formula; symmetry; system; functional; remark; result; observed
Hf2 S6 Ti1; -; atomically thin sheet; DFT-PBEsol; -; VBM depth below vacuum 6.10 eV; -
o-HfO2; Pca21; shear strain of +1.5% between the [100] and [010] directions; DFT-PBE; -; harmonic average of the effective mass of holes over crystal directions 1.957 m_0; -
rhombohedral C5 Ti2 V2 W1; R3m; -; PET-MAD-S 1.6 (machine-learned potential); -; lowest ω_opt(Γ) (< 0 if imaginary) 74.06 1/cm; -
Ti2NbW3Al10; P4mm; -; DFT (LDA); -; electronic density of states near the Fermi level (within about 0.4 eV) 0.504 states/eV per atom; -
monoclinic Al3 As2 P1; Cc; -; WC; -; "harmonic average of the effective mass of holes over crystal directions 0.271 m_0; energy relative to the Imm2 ordering -0.460 meV/atom"; -
InGaAlP3; Imm2; +3% biaxial strain in the (001) plane, other dimensions held; DFT-PBEsol; -; "average distance from each atom to its closest neighbor 2.447 Å; minimum distance from Ga to its nearest neighbors 2.424 Å; longest Ga bond length in the first coordination shell 2.435 Å"; -
trigonal Ge1 S2 Se6 Sn3; P-3m1; (0001) in-plane biaxial strain of -0.8%; PBE+D3(BJ); -; "E_strained − E_unstrained 1.267 meV/atom; ⟨σ_∥⟩ (tension positive) -1.042 GPa"; -
rhombohedral Bi1 Cu1 F4; R-3m; -; DFT-PBE; -; average electron effective mass 0.92 m_0; -
tetragonal Ba1 Cu2 O2; I41/amd; -; DFT-PBE; -; "lowest ω_opt(Γ) (< 0 if imaginary) 52.33 1/cm; average ε_∞ 5.855; directionally averaged long-wavelength refractive index 2.420"; -
anatase TiO2; -; -; DFT-PBEsol; -; harmonic average of the effective mass of holes over crystal directions 1.404 m_0; hole mass = 0.8 m_e (anatase)
CaAgScN2; R3m; -; DFT-PBE; doubtful: it includes the strain energy of another functional's geometry; E_f -0.45 eV/atom; -
rhombohedral Mg2 Ni3 P1; R-3m; +1.5% uniaxial strain parallel to [0001]; DFT-PBE; -; V/N 13.1 Å³ per atom; -
tetragonal F5 Fe1 Rb3; P4/mbm; -; DFT-r2SCAN; -; maximum site-projected spin moment 3.700 μB; -
cubic C1 Cr2 N1 Sc6; Fm-3m; -; DFT-PBE; -; magnetic moment 0.98 μB/atom; -
tetragonal Ni3 Pd1; P4/mmm; -3.6% uniaxial strain parallel to [110]; MEAM (force field); -; V/N 12.0 Å³ per atom; -
rhombohedral C5 Ge1 Si5 Sn1; R3; (0001) in-plane biaxial strain of +1%; MS2; -; average electron effective mass 0.36 m_0; -
GeSn2N4; Pm; -; PET-MAD-S 1.6 (machine-learned potential); -; E_f 0.12 eV/atom; -
trigonal S2 Se1 Sn3; P-3m1; +1% uniaxial strain parallel to [11-20]; DFT-PBEsol; -; V/N 24.6 Å³ per atom; -
orthorhombic O4 Sb1 Sc1; Cmmm; shear strain of +3.6% between the [001] and [010] directions; DFT (LDA); -; harmonic average of the effective mass of holes over crystal directions 1.680 m_0; -
Pt2Mo-type VNi2; Immm; external pressure of 3 GPa; TPSS; -; theoretical E_gap 0.00 eV; -
HfZrGe2O8; P2; -; DFT-r2SCAN; -; theoretical minimum direct energy gap 3.789 eV; -
orthorhombic C2 O6 Ti1; C222; -; PBE0; -; theoretical E_gap 5.00 eV; -
tetragonal O2 Zr1; P42/nmc; (110) in-plane biaxial strain of +3%; GW (G₀W₀@PBE); -; theoretical E_gap 5.41 eV; unstrained O2 Zr1 (tetragonal, P42/nmc): band gap = 5.8 eV
tetragonal Ag1 H4 Na1 Pd1; P4/nmm; -; HSE06@PBE; -; theoretical E_gap 1.53 eV; -